Simulation summary

Q: What does r²SCAN give for the Ti_Co-C_i pair in cobalt metal (#225) (108-site supercell, 3.92 Å apart, sharing 1 host neighbour, C beside 6 Co)?
A: The local magnetic moment on Ti is 0.71 μB and the local magnetic moment on C is 0.15 μB.